DFT results

We ran DFT (r2SCAN) on a Bi₄AsO₄Te(201) slab in Cmmm, #65 and found that its surface energy is 0.23 J/m2. We ran DFT (r2SCAN) on Ac₃Os in R-3, #148 and found that its theoretical band gap is 0.00 eV.